First-principles data

| Crystal | Symmetry | Theory | Result |
|---|---|---|---|
| Gd4GaSbS9 | Aea2 | r2SCAN meta-GGA | magnitude of e²qQ/h at the Sb site 336 MHz; highest zero-field quadrupole resonance frequency of the Sb nuclei 93.9 MHz |
| ScPt6Al | P4/mmm, no. 123 | r2SCAN meta-GGA | magnitude of e²qQ/h at the Al site 0.583 MHz; highest zero-field quadrupole resonance frequency of the Al nuclei 0.175 MHz |
| KNaMoO2F4 | P4/nmm | r2SCAN meta-GGA | magnitude of e²qQ/h at the Na site 2.69 MHz; highest zero-field quadrupole resonance frequency of the Na nuclei 1.34 MHz; V_zz(Mo) -51.2 ×10²¹ V/m²; EFG asymmetry parameter η at the Mo site 0.00; magnitude of e²qQ/h at the Mo site 27.2 MHz; highest zero-field quadrupole resonance frequency of the Mo nuclei 8.17 MHz |
| Mg2Au3Zn | P4/mmm, no. 123 | r2SCAN meta-GGA | magnitude of e²qQ/h at the Zn site 0.794 MHz; highest zero-field quadrupole resonance frequency of the Zn nuclei 0.238 MHz |
| C20H10Cl2N2O2 | P-1, no. 2 | r2SCAN+rVV10 | magnitude of e²qQ/h at the N site 3.31 MHz; highest zero-field quadrupole resonance frequency of the N nuclei 2.76 MHz; V_zz(Cl) 34.6 ×10²¹ V/m²; EFG asymmetry parameter η at the Cl site 0.14; magnitude of e²qQ/h at the Cl site 68.3 MHz; highest zero-field quadrupole resonance frequency of the Cl nuclei 34.3 MHz |
| Ag3ThBr2Cl6 | C2/m, no. 12 | r2SCAN+rVV10 | magnitude of e²qQ/h at the Br site 234 MHz; highest zero-field quadrupole resonance frequency of the Br nuclei 130 MHz |
| La2Pd2Al | C2/c, no. 15 | r2SCAN meta-GGA | magnitude of e²qQ/h at the Pd site 271 MHz; highest zero-field quadrupole resonance frequency of the Pd nuclei 81.1 MHz; V_zz(Al) -0.60 ×10²¹ V/m²; EFG asymmetry parameter η at the Al site 0.08; magnitude of e²qQ/h at the Al site 2.13 MHz; highest zero-field quadrupole resonance frequency of the Al nuclei 0.637 MHz |
| Cs2HfSe3 | Cmcm | r2SCAN+rVV10 | magnitude of e²qQ/h at the Hf site 686 MHz; highest zero-field quadrupole resonance frequency of the Hf nuclei 136 MHz |
| InCrSeF2 | P4/mmm | r2SCAN meta-GGA | magnitude of e²qQ/h at the Cr site 13.7 MHz; highest zero-field quadrupole resonance frequency of the Cr nuclei 6.84 MHz; V_zz(Se) -9.18 ×10²¹ V/m²; EFG asymmetry parameter η at the Se site 0.00; V_zz(F) 11.4 ×10²¹ V/m²; EFG asymmetry parameter η at the F site 0.04 |
| SbS24Cl3 | R3m | r2SCAN+rVV10 | magnitude of e²qQ/h at the Cl site 38.9 MHz; highest zero-field quadrupole resonance frequency of the Cl nuclei 19.4 MHz |
| LaInO3 | Imma | r2SCAN meta-GGA | magnitude of e²qQ/h at the In site 73.1 MHz; highest zero-field quadrupole resonance frequency of the In nuclei 11.2 MHz |
| InOCl | Pmmn, no. 59 | r2SCAN+rVV10 | magnitude of e²qQ/h at the O site 1.89 MHz; highest zero-field quadrupole resonance frequency of the O nuclei 0.558 MHz; V_zz(Cl) -10.8 ×10²¹ V/m²; EFG asymmetry parameter η at the Cl site 0.29; magnitude of e²qQ/h at the Cl site 21.3 MHz; highest zero-field quadrupole resonance frequency of the Cl nuclei 10.8 MHz |
| Ca2RuAgN | P4/mmm, no. 123 | r2SCAN meta-GGA | magnitude of e²qQ/h at the Ru site 245 MHz; highest zero-field quadrupole resonance frequency of the Ru nuclei 73.5 MHz; V_zz(Ag) 2.43 ×10²¹ V/m²; EFG asymmetry parameter η at the Ag site 0.00; V_zz(N) -5.41 ×10²¹ V/m²; EFG asymmetry parameter η at the N site 0.00 |
| La2PtAl6 | P-3m1, no. 164 | r2SCAN meta-GGA | magnitude of e²qQ/h at the Al site 6.59 MHz; highest zero-field quadrupole resonance frequency of the Al nuclei 1.89 MHz |
| Cs2TcI5Br | I4mm | r2SCAN+rVV10 | magnitude of e²qQ/h at the Tc site 2.71 MHz; highest zero-field quadrupole resonance frequency of the Tc nuclei 0.452 MHz; V_zz(Br) 30.8 ×10²¹ V/m²; EFG asymmetry parameter η at the Br site 0.00; magnitude of e²qQ/h at the Br site 230 MHz; highest zero-field quadrupole resonance frequency of the Br nuclei 115 MHz |
| MgPt6Al | P4/mmm, no. 123 | r2SCAN meta-GGA | magnitude of e²qQ/h at the Al site 0.778 MHz; highest zero-field quadrupole resonance frequency of the Al nuclei 0.234 MHz |
| GdOF | P4/nmm | r2SCAN meta-GGA | magnitude of e²qQ/h at the O site 0.094 MHz; highest zero-field quadrupole resonance frequency of the O nuclei 0.028 MHz; V_zz(F) -0.25 ×10²¹ V/m²; EFG asymmetry parameter η at the F site 0.00 |
| PdAu8Al2 | C2/m | r2SCAN meta-GGA | magnitude of e²qQ/h at the Al site 3.23 MHz; highest zero-field quadrupole resonance frequency of the Al nuclei 0.871 MHz |
| Nb2NiSe4S2 | C2/m, no. 12 | r2SCAN+rVV10 | magnitude of e²qQ/h at the Nb site 32.5 MHz; highest zero-field quadrupole resonance frequency of the Nb nuclei 5.23 MHz; V_zz(S) 4.91 ×10²¹ V/m²; EFG asymmetry parameter η at the S site 0.20; magnitude of e²qQ/h at the S site 8.24 MHz; highest zero-field quadrupole resonance frequency of the S nuclei 4.15 MHz |
| CsK2ScF6 | P21/c | r2SCAN meta-GGA | magnitude of e²qQ/h at the K site 2.70 MHz; highest zero-field quadrupole resonance frequency of the K nuclei 1.48 MHz; V_zz(Sc) -1.25 ×10²¹ V/m²; EFG asymmetry parameter η at the Sc site 0.55; magnitude of e²qQ/h at the Sc site 6.64 MHz; highest zero-field quadrupole resonance frequency of the Sc nuclei 1.38 MHz |
| LaPtSb | P3m1, no. 156 | r2SCAN+rVV10 | magnitude of e²qQ/h at the Sb site 181 MHz; highest zero-field quadrupole resonance frequency of the Sb nuclei 54.4 MHz |
| Cs2CrTe3O12 | R-3m, no. 166 | r2SCAN meta-GGA | magnitude of e²qQ/h at the Cr site 26.4 MHz; highest zero-field quadrupole resonance frequency of the Cr nuclei 14.1 MHz; V_zz(Te) -22.0 ×10²¹ V/m²; EFG asymmetry parameter η at the Te site 0.15 |
| Li2Nb2OsIrGa2 | P-4m2 | r2SCAN meta-GGA | magnitude of e²qQ/h at the Ga site 5.62 MHz; highest zero-field quadrupole resonance frequency of the Ga nuclei 3.24 MHz |
| Mn2AuN | P6_3/mmc, no. 194 | r2SCAN meta-GGA | magnitude of e²qQ/h at the N site 0.307 MHz; highest zero-field quadrupole resonance frequency of the N nuclei 0.299 MHz |